Simulation summary

| Compound | Space group | Method | Relative surplus of electronic states immediately below the Fermi energy over those immediately above [%] | Density of states on the low-DOS side of the Fermi energy [per eV per atom] |
|---|---|---|---|---|
| Ta4NiGa | P4/nbm | r²SCAN | 30.8 | 0.46 |